[SevenNet-0 (machine-learned potential)] In4AsN3 [Pm-3m] (remark: doubtful: the cell and its end members may not have kept one structure): mixing enthalpy with respect to Fm-3m InN and Fm-3m InAs = 476.0 meV atom⁻¹
[r2SCAN] In2AsN [P4/mmm] (remark: doubtful: the cell and its end members may not have kept one structure): mixing enthalpy with respect to Fm-3m InN and Fm-3m InAs = 464.9 meV atom⁻¹
[HISS] In4As3N [Pm-3m] (remark: doubtful: the cell and its end members may not have kept one structure): mixing enthalpy with respect to Fm-3m InN and Fm-3m InAs = 355.6 meV atom⁻¹